Calculated properties

Calculations on InLa2LuO6 (R3) with PBE yield a formation enthalpy of -2.9 eV per atom. Calculations on GeLiTl (P63mc) with PET-MAD-S 1.6 (machine-learned potential) yield a formation enthalpy of -0.1 eV per atom. Calculations on Zn2AsBr (R3m) with MACE-MPA-0 (machine-learned potential) yield a formation enthalpy of -0.4 eV per atom. Calculations on WMoN2 (P3m1) (P3m1 order with 12% unlike pairs) with PET-OMat-S (machine-learned potential) yield a formation enthalpy of -0.4 eV per atom. With PBE, we obtain for In2PCl (P-6m2) (remark: doubtful: it includes the strain energy of another functional's geometry) a formation enthalpy of -0.3 eV per atom. Calculations on KLaCd2O4 (P4/mmm) with PBEsol yield a formation enthalpy of -1.7 eV per atom. Calculations on CuFInN (P3m1) with BLYP yield a formation enthalpy of -0.5 eV per atom. Calculations on As2Si4V3 (C222) with PET-OMat-S (machine-learned potential) yield a formation enthalpy of -0.3 eV per atom. With PET-OMAD-S (machine-learned potential), we obtain for As5In6P (P3m1) a formation enthalpy of -0.2 eV per atom. With PBE, we obtain for CuGaSTe (Aem2) (remark: doubtful: it includes the strain energy of another functional's geometry) a formation enthalpy of -0.3 eV per atom. With PBE+D3(BJ), we obtain for Hg2Se3Zn (C2) a formation enthalpy of -0.3 eV per atom. With RPBE, we obtain for ClMg2P (R3m) (remark: doubtful: it includes the strain energy of another functional's geometry) a formation enthalpy of -0.8 eV per atom.